monoclinic CrCsP₂Se₇ (C2) was studied in r2SCAN+rVV10 shifted to the HSE06 gap, where its theoretical E_onset − E_g equals 0.07 eV, its photon energy at which the direct absorption coefficient reaches 10 μm⁻¹ equals 2.69 eV, its optical absorption coefficient for vertical transitions at a wavelength of 589 nm equals 0.00 per μm and its ideal solar conversion efficiency of a 0.5 micron thick PV cell without phonon-assisted absorption equals 12.7 %. Within r2SCAN+rVV10 shifted to the HSE06 gap, monoclinic BeHgTe₂ (Cm) is found to have a theoretical E_onset − E_g of 0.21 eV, a photon energy at which the direct absorption coefficient reaches 10 μm⁻¹ of 2.36 eV, an optical absorption coefficient for vertical transitions at a wavelength of 589 nm of 5.3 per μm and an ideal solar conversion efficiency of a 0.5 micron thick PV cell without phonon-assisted absorption of 26.0 %. LaY2PuO8 (Cmmm) was studied in r2SCAN shifted to the HSE06 gap, where its theoretical E_onset − E_g equals 0.03 eV, its photon energy at which the direct absorption coefficient reaches 10 μm⁻¹ equals 3.11 eV, its optical absorption coefficient for vertical transitions at a wavelength of 589 nm equals 0.00 per μm and its ideal solar conversion efficiency of a 0.5 micron thick PV cell without phonon-assisted absorption equals 14.6 %. tetragonal CuMgP (P4/nmm) was studied in r2SCAN shifted to the HSE06 gap, where its theoretical E_onset − E_g equals 0.63 eV, its photon energy at which the direct absorption coefficient reaches 10 μm⁻¹ equals 2.07 eV, its optical absorption coefficient for vertical transitions at a wavelength of 589 nm equals 13 per μm and its ideal solar conversion efficiency of a 0.5 micron thick PV cell without phonon-assisted absorption equals 12.0 %. Within r2SCAN+rVV10 shifted to the HSE06 gap, monoclinic CeBr₄ (P2/c) is found to have a theoretical E_onset − E_g of 0.08 eV, a photon energy at which the direct absorption coefficient reaches 10 μm⁻¹ of 2.42 eV, an optical absorption coefficient for vertical transitions at a wavelength of 589 nm of 0.00 per μm and an ideal solar conversion efficiency of a 0.5 micron thick PV cell without phonon-assisted absorption of 16.8 %. rhombohedral Zr₃NpN₆ (R-3) was studied in r2SCAN shifted to the HSE06 gap, where its theoretical E_onset − E_g equals 0.38 eV, its photon energy at which the direct absorption coefficient reaches 10 μm⁻¹ equals 3.03 eV, its optical absorption coefficient for vertical transitions at a wavelength of 589 nm equals 0.00 per μm and its ideal solar conversion efficiency of a 0.5 micron thick PV cell without phonon-assisted absorption equals 9.9 %. Within r2SCAN+rVV10 shifted to the HSE06 gap, monoclinic Tb₂CaTe₄ (P2/m) (remark: 4f levels left out) is found to have a theoretical E_onset − E_g of 1.21 eV, a photon energy at which the direct absorption coefficient reaches 10 μm⁻¹ of 2.52 eV, an optical absorption coefficient for vertical transitions at a wavelength of 589 nm of 0.14 per μm and an ideal solar conversion efficiency of a 0.5 micron thick PV cell without phonon-assisted absorption of 7.6 %. Within r2SCAN+rVV10 shifted to the HSE06 gap, hexagonal Po₂Se (P6₃mc) is found to have a theoretical E_onset − E_g of 0.30 eV, a photon energy at which the direct absorption coefficient reaches 10 μm⁻¹ of 1.18 eV, an optical absorption coefficient for vertical transitions at a wavelength of 589 nm of 120 per μm and an ideal solar conversion efficiency of a 0.5 micron thick PV cell without phonon-assisted absorption of 18.3 %. Ba2ZnSb2 (Cmc21) was studied in r2SCAN+rVV10 shifted to the HSE06 gap, where its theoretical E_onset − E_g equals 0.25 eV, its photon energy at which the direct absorption coefficient reaches 10 μm⁻¹ equals 1.89 eV, its optical absorption coefficient for vertical transitions at a wavelength of 589 nm equals 17 per μm and its ideal solar conversion efficiency of a 0.5 micron thick PV cell without phonon-assisted absorption equals 22.4 %. triclinic TiGa₂InBr₆ (P-1) was studied in r2SCAN+U+rVV10 shifted to the HSE06 gap, where its theoretical E_onset − E_g equals 0.31 eV and its photon energy at which the direct absorption coefficient reaches 10 μm⁻¹ equals 1.85 eV. Within r2SCAN shifted to the HSE06 gap, monoclinic CuBiGe₂O₆ (C2/c) is found to have a theoretical E_onset − E_g of 0.06 eV, a photon energy at which the direct absorption coefficient reaches 10 μm⁻¹ of 3.78 eV, an optical absorption coefficient for vertical transitions at a wavelength of 589 nm of 0.00 per μm and an ideal solar conversion efficiency of a 0.5 micron thick PV cell without phonon-assisted absorption of 7.7 %. Within r2SCAN+U shifted to the HSE06 gap, trigonal WRb₃Cl₂F₆ (P-3m1) is found to have a theoretical E_onset − E_g of 1.11 eV, a photon energy at which the direct absorption coefficient reaches 10 μm⁻¹ of 5.98 eV, an optical absorption coefficient for vertical transitions at a wavelength of 589 nm of 0.00 per μm and an ideal solar conversion efficiency of a 0.5 micron thick PV cell without phonon-assisted absorption of 0.9 %.